Calculated properties

Ga3NP2 [Imm2] (+1.6% biaxial strain in the (001) plane) was studied in PBEsol, where its energy relative to the unstrained cell equals 4.034 meV/atom and its mean in-plane stress, positive in tension equals 2.400 GPa.
Within LDA, trigonal SrVZnF6 [P312, no. 149] is found to have a volume of 13.6 Å³ per atom.
InAl3AsSb3 [R3m] was studied in r2SCAN (remark: without LO-TO splitting), where its highest zone-center phonon equals 353 cm⁻¹.
Within PET-MAD-S 1.6 (machine-learned potential), Ta2TiIr [Fm-3m] is found to have a lowest optical phonon at the zone centre (negative if imaginary) of 126.0 cm⁻¹.
Within SCAN, PdRhIn2 [Fm-3m] is found to have a density of states within about 0.2 eV of the Fermi level of 0.503 states/eV per atom and a mean Fermi velocity of 6.906 10⁵ m/s.
trigonal GaAl3N3As [P3m1, no. 156] was studied in PBEsol, where its density of states within about 0.2 eV of the Fermi level equals 0.140 states/eV per atom.
Within optB88-vdW, cubic NiAuIn [F-43m, no. 216] is found to have a formation energy of 0.08 eV per atom.
As measured, BaF2 (fluorite, Fm-3m) has a smallest direct gap of 11.0 eV (single crystal, Γ15-Γ1 interband transition, above exciton peak, reflection spectra). orthorhombic BaF2 [Pnma] was studied in LAK, where its theoretical smallest direct gap equals 7.753 eV.